According to DFT-LDA, ordered SnS$_{1.5}$Se$_{0.5}$ (P3m1, no. 156) has a computed band gap of 0.46 eV.
At the HSE06@PBE level, ordered NaTa$_{0.5}$Nb$_{0.5}$O$_3$ (P4/m, no. 83) (+3% (001) biaxial strain, out-of-plane dimension fixed) shows a computed band gap of 3.67 eV.
At the HSE06@PBE level, GaAs ((110) in-plane biaxial strain of +2%) shows a computed band gap of 0.83 eV. As measured, unstrained GaAs (sphalerite, F-43m) has a band gap of 1.43 eV (at Γ).
According to DFT-LDA, MnCoPtNi (Pmmm) (-1.5% biaxial strain in the (001) plane) has a computed band gap of 0.00 eV.
According to HSE, a 2D form of ZrSnSe$_4$ (at the lattice parameters of ZrSnS$_4$) has a computed band gap of 0.00 eV.
At the revPBE level, W2CoPtP2 (Pmn21) (-1.5% biaxial strain in the (001) plane) shows a computed band gap of 0.00 eV.
At the r²SCAN level, CuZn (Pm-3m) (on the lattice of AuZn) shows a computed band gap of 0.00 eV. As measured, unstrained CuZn (Pm-3m) has a band gap of 0 eV (metallic, no gap).
According to PBE+U, ordered ZnSn$_{0.5}$Ge$_{0.5}$O$_3$ (R3, no. 146) has a computed band gap of 1.48 eV.